First-principles data

| formula | space group | method | formation energy [eV/atom] |
|---|---|---|---|
| tetragonal OSc<sub>3</sub>Zr | P4/mmm | DFT (r2SCAN) | -1.18 |
| monoclinic Ag<sub>2</sub>Cu<sub>3</sub>Pd<sub>2</sub> | C2/m | DFT (r2SCAN) | -0.04 |
| orthorhombic Ag<sub>5</sub>Al<sub>3</sub>Ba<sub>2</sub> | Ibam | DFT (r2SCAN) | -0.20 |
| Ti4MnCu3 | P4/mmm | DFT (r2SCAN) | -0.11 |
| orthorhombic Cl<sub>5</sub>Cs<sub>2</sub>LiSr | Cmc2<sub>1</sub> | r2SCAN+rVV10 | -2.46 |
| rhombohedral P<sub>2</sub>Pb<sub>2</sub>Ra | R-3m | r2SCAN+rVV10 | -0.56 |
| rhombohedral Cl<sub>6</sub>Na<sub>2</sub>SbTl | R3 | r2SCAN+rVV10 | -1.51 |
| BaCo3(CO3)4 | R3 | r2SCAN+U | -1.72 |
| HfVSi | P4/nmm | DFT (r2SCAN) | -0.78 |
| triclinic Cl<sub>10</sub>FeGd<sub>6</sub> | P-1 | r2SCAN+rVV10 | -2.14 |
| tetragonal Cu<sub>4</sub>Ga<sub>3</sub>GeLa<sub>2</sub> | P-4m2 | DFT (r2SCAN) | -0.49 |
| tetragonal AlCa<sub>6</sub>Mg | I4/mmm | DFT (r2SCAN) | -0.07 |